First-principles data

We ran r²SCAN+rVV10 on a shorted ferroelectric capacitor with P4mm PbTiO3(001) meeting the terminal Ni plane of NiAl(001) at both interfaces (16 cation planes thick, ending in TiO2 below and PbO above, CsCl-type NiAl strained to fit the film, abrupt single-domain model, polarized away from the top interface, planes counted from the interface that the polarization points away from) (remark: not checked against measurements) and found that its LDOS at EF (cation plane 13) is 0.0038 per eV per cation, its LDOS at EF (cation plane 14) is 0.44 per eV per cation, its LDOS at EF (cation plane 15) is 0.012 per eV per cation and its LDOS at EF (cation plane 16) is 0.30 per eV per cation.
We ran r²SCAN+rVV10 on a tetragonal P4mm BaTiO3(001) ferroelectric capacitor with Pt(001) electrodes under short-circuit boundary conditions (thickness 17 cation planes, BaO ends, fcc Pt electrodes strained to the ferroelectric, ideal sharp monodomain model, complete Pb replacement of the top interface's outermost cations, polarized toward the top, plane 1 at the interface P points away from) (remark: not checked against measurements) and found that its LDOS at EF (cation plane 13) is 1.9e-05 per eV per cation, its LDOS at EF (cation plane 14) is 0.0013 per eV per cation, its LDOS at EF (cation plane 15) is 0.0015 per eV per cation, its LDOS at EF (cation plane 16) is 0.028 per eV per cation and its LDOS at EF (cation plane 17) is 0.11 per eV per cation.